Crystal & Case & Method & Remark & Result \\
\hline
amorphous In-Zn oxide (In:Zn = 5:1) & O atom (neighbours Zn at 2.09 Å (which has 4 O), In at 2.11 Å (5 O), Zn at 2.15 Å (5 O), In at 2.17 Å (6 O)), defect-free, quenched sample 3 & r2SCAN meta-GGA & not checked against measurements; a learned potential made the glass & initial-state O 1s binding-energy shift (relative to its element's mean in the defect-free film) -0.17 eV \\
cleavage of the Si(OH)$_{2}$-Si backbond by NH$_{2}$O⁻ in water on an edge of the H-capped Si10 cage model of Si(100) & 3 further explicit waters, etchant at 1 mol/L, associative path & r²SCAN-D4/SMD//B3LYP-D4 & this method missed its lab check; in ωB97M-V/SMD it lies below a neighboring minimum, so is no barrier from that side & Gibbs energy of the second transition state relative to the separated reactants (Si-Si breaks, 25 °C) -11.0 kJ/mol \\
monoclinic HfO$_{2}$($\bar{1}$11) hydroxylated to 2.3 bridged and 2.3 terminal OH groups/nm² & O atom (in C5O5W; bonded to C; O-C 1.14 Å; one of 2 alike) of the adsorbed product of the step W(CO)6 → W(CO)5* + CO, coverage 0.76 per nm² & PBEsol ΔSCF on r²SCAN+rVV10 geometries & its lab check passed, but had no case like this; the product may have lower forms & core-level O 1s binding energy (from the vacuum level of the adsorbate-free surface, calibrated to one measured line) 538.48 eV; core-level O 1s binding-energy shift (relative to the substrate's own line) 3.13 eV \\
initially unpassivated 4H-SiC(11$\bar{2}$0) with 18.6 nm⁻² adsorbed H & reaction H(g) → H(surface), 1.07 nm² cell & RPBE//r²SCAN+rVV10 & r2SCAN+rVV10 missed its lab check on metals; a rebuilt layer, which a real surface needn't reach & mean reaction energy (from zero up to this coverage) -3.14 eV \\
α-cristobalite SiO2(101) with 4.9 single silanols per nm² & reaction O-W(NtBu)2(NMe2)* + H2S → O-W(NtBu)2(SH)* + HNMe2 (co-reactant's ligand exchange; following O-H* + W(NtBu)2(NMe2)2 → O-W(NtBu)2(NMe2)* + HNMe2; the grafted W is bonded to one O of the surface), 1.63 nm² cell & HSE06-D3(BJ)//r²SCAN+rVV10 & - & lowest unoccupied level of the slab (after the step, with any gaseous product gone, relative to vacuum) -2.05 eV \\
B1 MgO & S dopant on an O site (SO), charge +3, spin 1/2, about C1 symmetry, nucleus: O with 1 S at 1.69 Å and 4 Mg at 2.08 to 2.30 Å, 1.69 Å from the atom with the most spin & PBEsol on HSE06 geometries & this charge is never the stable one & isotropic ¹⁷O hyperfine coupling a 0.36 MHz; axial ¹⁷O hyperfine coupling b (A∥ = a + 2b) -4.11 MHz; quadrupole coupling eQVzz/h of ¹⁷O -12.4 MHz; net spin on the atom (in its Voronoi cell) 0.018 electrons \\
hexagonal BN & C dopant on a B site adjacent to a C dopant on a B site (CB–CB), at the measured lattice, charge +1, spin 1/2, about C2v symmetry, nucleus: N with 2 C at 1.39 Å and 1 B at 1.52 Å, 1.39 Å from the atom with the most spin & DD-PBE0 on HSE06 geometries & - & isotropic ¹⁴N hyperfine coupling a -13.3 MHz; axial ¹⁴N hyperfine coupling b (A∥ = a + 2b) -3.39 MHz; quadrupole coupling eQVzz/h of ¹⁴N 2.39 MHz; net spin on the atom (in its Voronoi cell) -0.044 electrons \\
an N dangling bond (backed by three Ga) with O in place of the N near the interface of Si3N4 on the polar faces of GaN & 1.1 Å into the GaN from interface 2, the N face, (000-1), of GaN against Si3N4 & r2SCAN meta-GGA & one site in one model; shallow levels aren't counted & stable charge across the gap of GaN 0.00 e \\